Formula; Symmetry; Functional; Result
rhombohedral V₇Ni₆; R-3m, #166; r²SCAN + SOC; m_orb(Ni) for M ∥ c 0.011 μ_B
tetragonal La₂CoAgN; P4/mmm, #123; r²SCAN + SOC; "mL(La) with spins along the a direction -0.005 μ_B; m_orb(La) for M ∥ c -0.008 μ_B; m_orb(Co) for M ∥ c 0.081 μ_B; m_orb(N) for M ∥ c -0.003 μ_B"
K2NaMnCl6; I4/m; r²SCAN + SOC; mL(Mn) with spins along the a direction 0.005 μ_B
CoNi3Rh3; P63/m; r²SCAN + SOC; "m_orb(Rh) for M ∥ c 0.073 μ_B; mL(Co) with spins along the a direction 0.086 μ_B; mL(Rh) with spins along the a direction 0.070 μ_B"
orthorhombic Sr₂MnRh₂; Immm, #71; r²SCAN + SOC; "m_orb(Mn) for M ∥ c 0.032 μ_B; orbital moment per Mn atom for M ∥ [−0.78 1 0] 0.020 μ_B"
tetragonal ScFeNiP₂; I-4m2, #119; r²SCAN + SOC; "m_orb(Fe) for M ∥ c 0.030 μ_B; mL(Fe) with spins along the a direction 0.024 μ_B"
MnCu3; I4/mmm; r²SCAN + SOC; "m_orb(Mn) for M ∥ c 0.011 μ_B; mL(Mn) with spins along the a direction 0.012 μ_B"
monoclinic Co₂Ni₅Pt₄; C2/m, #12; r²SCAN + SOC; "orbital moment per Co atom for M ∥ [−0.30 0 1] 0.054 μ_B; orbital moment per Co atom for M ∥ [0.53 0 1] 0.076 μ_B"
monoclinic MnCrF₅; C2/c, #15; r²SCAN + SOC; orbital moment per Cr atom for M ∥ [−0.08 0 1] -0.024 μ_B
orthorhombic Y₂CoNiZn; Imm2, #44; r²SCAN + SOC; "orbital moment per Y atom for M ∥ [0 −0.08 1] -0.005 μ_B; orbital moment per Co atom for M ∥ [0 −0.08 1] 0.065 μ_B; orbital moment per Ni atom for M ∥ [0 −0.08 1] 0.012 μ_B; orbital moment per Y atom for M ∥ [0 1 0.19] -0.002 μ_B; orbital moment per Co atom for M ∥ [0 1 0.19] 0.069 μ_B; orbital moment per Ni atom for M ∥ [0 1 0.19] 0.023 μ_B"
orthorhombic MnIr₆Ga₅; Cmmm, #65; r²SCAN + SOC; "m_orb(Mn) for M ∥ b 0.043 μ_B; mL(Mn) with spins along the a direction 0.045 μ_B"
trigonal AgMnScCl₆; P-31c, #163; r²SCAN + SOC; "m_orb(Mn) for M ∥ c 0.005 μ_B; orbital magnetic moment of manganese with spins along [1 −1 0] 0.004 μ_B"
tetragonal YFePt₆; P4/mmm, #123; r²SCAN + SOC; "m_orb(Fe) for M ∥ c 0.071 μ_B; mL(Fe) with spins along the a direction 0.057 μ_B"
TaV4Fe5; P4/mmm; r²SCAN + SOC; mL(Ta) with spins along the a direction 0.008 μ_B
tetragonal FeRh₂Ir; I-4m2, #119; r²SCAN + SOC; "orbital moment per Fe atom for M ∥ [1 0 0.35] 0.073 μ_B; orbital moment per Ir atom for M ∥ [1 0 0.35] -0.028 μ_B; m_orb(Fe) for M ∥ b 0.078 μ_B"
triclinic CsMn(CO₃)₂; P-1, #2; r²SCAN + SOC; orbital moment per Mn atom for M ∥ [1 0.12 −0.32] -0.003 μ_B